A surface Co atom (bonded to 9 Co, and to C and O of the adsorbate; level with the adsorbate-free surface's top heavy atom; one of 2 alike) beside intact adsorbed CoCp(CO)2 on bare Co(0001) slab (adsorbate coverage of 1.19 per nm²) was studied in PBEsol ΔSCF on r2SCAN+rVV10 geometries (remark: its lab check passed, but had no case like this; about the mean of a spin-split line), where its Co 2p3/2 binding energy shift relative to the substrate peak equals -0.09 eV.

A Co atom (in C11H10Co2O5; bonded to 5 C, and to Al of the surface) of the adsorbed product of the step CCTBA → CO* + C11H10Co2O5* (CCTBA dissociates at its Co-C bond) on bare Al(111) slab (adsorbate coverage of 0.91 per nm²) was studied in r2SCAN ΔSCF on r2SCAN+rVV10 geometries (remark: not checked against measurements; the product may have lower forms; less sure for a transition metal in a compound), where its core-level Co 2p3/2 binding-energy shift (relative to Co bonded to 5 C and Co in gaseous CCTBA, after adding the adsorbate-free surface's work function) equals -2.39 eV, its initial-state part of the Co 2p3/2 shift (relative to Co bonded to 5 C and Co in gaseous CCTBA, after adding the adsorbate-free surface's work function) equals -0.22 eV and its final-state (screening) part of the Co 2p3/2 shift (relative to Co bonded to 5 C and Co in gaseous CCTBA, after adding the adsorbate-free surface's work function) equals -2.17 eV.